Within r2SCAN+rVV10, a freestanding Hf0.5Zr0.5O2 membrane with (111) faces and 5 cation layers, derived from the polar oIII polymorph (Pca2_1) (c as the polar axis, Hf and Zr alternating plane by plane, 1 by 2 supercell of area 91 Å² with 1 O²⁻ shifted to its positive face from its negative face) (remark: not checked against measurements) is found to have a vertical distance from cation layer 1 to cation layer 2, counted from the surface with positive bound charge of 2.998 Å, a vertical distance from cation layer 2 to cation layer 3, counted from the surface with positive bound charge of 2.937 Å, a vertical distance from cation layer 3 to cation layer 4, counted from the surface with positive bound charge of 2.950 Å and a vertical distance from cation layer 4 to cation layer 5, counted from the surface with positive bound charge of 2.948 Å. a freestanding HfO2 membrane with (111) faces and 5 cation layers, derived from the monoclinic P21/c polymorph (with 1 adsorbed NH3 per face in a 49 Å² surface unit cell) was studied in r2SCAN+rVV10 (remark: not checked against measurements), where its cation interlayer distance d_1,2, counted from the surface and averaged over the two sides of the slab equals 2.809 Å and its cation interlayer distance d_2,3, counted from the surface and averaged over the two sides of the slab equals 2.818 Å. Within r2SCAN+rVV10, a free-standing (111) film of 5 cation layers cut from polar orthorhombic (Pca21) ZrO2 (polar axis c, at +1.5% biaxial strain, bare) (remark: not checked against measurements) is found to have a vertical distance from cation layer 1 to cation layer 2, counted from the surface with positive bound charge of 2.877 Å, a vertical distance from cation layer 2 to cation layer 3, counted from the surface with positive bound charge of 2.941 Å, a vertical distance from cation layer 3 to cation layer 4, counted from the surface with positive bound charge of 2.929 Å and a vertical distance from cation layer 4 to cation layer 5, counted from the surface with positive bound charge of 2.912 Å. Within r2SCAN+rVV10, a free-standing (111) film of 3 cation layers cut from brookite (Pbca) TiO2 (indexed on a 9.2 × 5.4 × 5.1 Å cell, bare) (remark: not checked against measurements) is found to have a cation interlayer distance d_1,2, counted from the surface and averaged over the two sides of the slab of 3.449 Å.